Simulation summary

HSE06 ΔSCF on r2SCAN+rVV10 geometries gives a C atom (in C2H6AlO; bonded to 3 H and O) of the adsorbed product of the step O-AlMe2* + H2O2 → O-AlMe(OMe)* + H2O (earlier: AlMe3 monomer binds at O-H and loses Me as CH4) on hydroxylated α-Al₂O₃(0001) surface with 15.3 bridging OH groups per nm² (coverage 0.73 per nm²) (remark: not checked against measurements; the product may have lower forms) a core-level C 1s binding-energy shift (relative to C bonded to 3 H and Al in gaseous AlMe3) of 1.01 eV.
PBEsol ΔSCF on r2SCAN+rVV10 geometries gives a C atom (in C4H10O3P; bonded to 2 H and 2 C; one of 2 alike) of reacted BuPO3H2 (split into C4H10O3P (on Hf) and H (on O)) on amorphous HfO2 with 6.7 OH per nm² (coverage 0.42 per nm²) (remark: not checked against measurements; one small patch, and a learned potential made the glass; other products may be lower) a core-level C 1s binding-energy shift (relative to C bonded to 2 H and 2 C in gaseous BuPO3H2, a mean over 2 such atoms) of -0.97 eV.